First-principles data

Task: estimate the HISS result for O vacancy with 2 added H atoms near the monoclinic HfO2(001)/amorphous SiO2 interface (0.7 Å inside the m-HfO2 layer, measured from interface 1) (remark: one site in one model; a metastable level in HSE06; the passivant doesn't stay bonded at the defect; its depth differs with its charge; the same calculation in HSE06 missed its lab check).
Answer: +3/+2 transition energy with respect to the valence-band top of monoclinic HfO2 1.74 eV